First-principles data

formula & space group & system & method & remark & result \\
\hline
Ni2PAs & P-6m2 & +3% biaxial strain in the (0001) plane & BLYP & - & average volume per atom 15 Å3/atom \\
Sn3In5Ni3Sb & Amm2 & - & PET-OMat-S (machine-learned potential) & without LO-TO splitting & top zone-centre optical mode 203 cm-1 \\
AlB3As4 & P-43m & - & r²SCAN & - & mass density 4.658 g/cc; avg. NN distance r_NN 2.163 Å; lattice constant a 5.040 Å; average distance from the As site to its 4 nearest neighbors 2.185 Å \\
Ca5As3H & P6_3/mcm & - & GGA-PBEsol & - & calculated band-gap energy 0.3 eV \\